DFT results

1. ordered GeS₀.₂₅Se₀.₇₅ (space group #36), atomically thin sheet, 1-layer slab: LDA (remark: doubtful: it includes the strain energy of another functional's geometry) ΔH_f -0.14 eV/atom
2. Ba₂PbZr₃O₉ (space group #5): SevenNet-l3i5 (machine-learned potential) ΔH_f -2.96 eV/atom
3. CdAs₂ (space group #92): PET-OMAD-S (machine-learned potential) ΔH_f -0.02 eV/atom [measured: CdAs2 (I4122): formation enthalpy -4.2 kcal/mol (298 K)]
4. Li₃Ba₃SbBi₂ (space group #189): vdW-DF-cx ΔH_f -0.88 eV/atom
5. MoWVReS₈ (space group #8): rVV10 ΔH_f -0.90 eV/atom
6. Ni₂Al (space group #62): r²SCAN ΔH_f -0.52 eV/atom
7. Mg₂Sc₃Cu (space group #123): LDA (remark: doubtful: it includes the strain energy of another functional's geometry) ΔH_f -0.10 eV/atom
8. ordered ZrSe₀.₅S₀.₅ (space group #7): LDA (remark: doubtful: it includes the strain energy of another functional's geometry) ΔH_f -1.74 eV/atom
9. MgInSnBi (space group P4mm): PET-MAD-S 1.6 (machine-learned potential) ΔH_f -0.02 eV/atom
10. plumboselite (Pb₃SeO₅), atomically thin sheet, 1-layer slab: MACE-MPA-0 (machine-learned potential) (remark: doubtful: it includes the strain energy of another functional's geometry) ΔH_f -1.16 eV/atom
11. CdGa₂Se₂Te₂ (space group #1): HSE06 ΔH_f -0.61 eV/atom
12. RaAs₂O₆ (space group #162): optB86b-vdW (remark: doubtful: it includes the strain energy of another functional's geometry) ΔH_f -1.87 eV/atom